We ran r²SCAN on NaMgMn2GeAs (P4mm) and found that its atomic volume is 18.8 A^3/atom.